## an As vacancy near the interface of Al2O3 on As-terminated In0.5Ga0.5As(001), 9.7 Å into the In0.5Ga0.5As from interface 1, the upper As-terminated (001) face of In0.5Ga0.5As against Al2O3, at a site bonded to 2 Ga + 2 In
HISS results
remark: one site in one model; a metastable level in HSE06; the same calculation in HSE06 missed its lab check
trap energy E_T − E_V for the +3/+2 transition, with respect to the In0.5Ga0.5As valence band: 0.15 eV

## SiO2/4H-SiC stack with (0001) and (000-1) interfaces, C atom (bonded to 1 H at 1.08 Å and 3 Si at 1.86 to 1.87 Å; bonded to the added H; 3.9 Å into the 4H-SiC from the interface at the Si face (0001) of 4H-SiC) at a Si vacancy with added 3 H (charge 0; spin moment 1 μB; 3.1 Å into the 4H-SiC from the interface at the Si face (0001) of 4H-SiC) in a stack
PBEsol ΔSCF on HSE06 geometries results
remark: atoms' shifts narrowly missed their lab check; one small model of the interface; the mean of any spin-split line
C 1s chemical shift relative to the same atom in the absence of the defect: -0.02 eV

## PdSi in Pnma, Cl at a vacancy of Si near Si on Pd's site
RPBE + defect scattering theory results
remark: not checked against measurements; less reliable, as a host atom has left its site
orientationally averaged specific residual resistivity (dilute limit): 48.8 μΩ cm per at.%

## wurtzite AlN in P63mc, C-for-Al substitution, net magnetization 0 μB (q = +1), 1 μB (q = 0)
HISS results
remark: one vibration describes it poorly; the carrier changes its orbital on the way; from an extrapolated curve; such barriers missed their lab check, and real ones can be far lower
classical electron capture barrier at charge +1 from the configuration coordinate diagram: 0.09 eV

## BN in F-43m, Cr on B's site, charge -2, spin 5/2, about Td symmetry, nucleus: B with 4 N at 1.55 to 1.57 Å, 4.41 Å from the atom with the most spin, mean of 12 alike
HSE06 results
remark: in a test radical the isotropic part was over 25% off the all-electron value
smallest-magnitude principal value of the ¹¹B hyperfine tensor: 0.04 MHz
principal ¹¹B hyperfine coupling constant with the second-largest absolute value: -0.13 MHz
¹¹B principal hyperfine component A_zz (largest in magnitude): 0.69 MHz
core spin-polarisation contribution to the ¹¹B Fermi contact term: -0.07 MHz

## amorphous SiO2 with 4.1 OH per nm², band of the bend of CH bonded to two C and Ru (mixed with the C-C stretch of CH bonded to two C and Ru; the 2nd highest in wavenumber of 3 such; 3 modes per cell) at the reacting site before the step O-H* + O-Ru(EtCp)* → (O)2Ru* + EtCpH (earlier: Ru(EtCp)(dmpd) binds at O-H and loses dmpd as Hdmpd; dmpd = 2,4-dimethylpentadienyl), 1.5 nm² cell
rev-vdW-DF2 results
remark: not checked against measurements; one small patch, and a learned potential made the glass
infrared intensity per cell for polarization perpendicular to the surface: 27 km/mol

## amorphous In-Zn oxide (In:Zn = 1:5), In atom (bonded to 6 O; 3.77 Å from the defect) at interstitial H (charge -1; as H on metal; nearest metals Zn at 1.7 Å, Zn at 1.7 Å, Zn at 1.7 Å, Zn at 3.3 Å and Zn at 3.4 Å)
r2SCAN results
remark: such values missed their lab check, which had only other elements; a learned potential made the glass; usually not the lowest form at this charge
¹¹⁵In C_Q: 178 MHz
η_Q: 0.25

## La2O3 glass, reaction La-O + H2O → La-OH + H-O of one molecule with one La-O bond, mean of representative bonds, n = 2
r2SCAN on r2SCAN+rVV10 geometries results
remark: the same calculation in r2SCAN+rVV10 missed its lab check on reaction energies; a learned potential made the glass; the search is unsure in glasses with a metal; many such bonds gave no path; at some sites the attacked bond doesn't fully break; at some sites the search may have missed a lower form
Δ_rE relative to the infinitely separated molecule and glass, negative if exoergic: -0.87 eV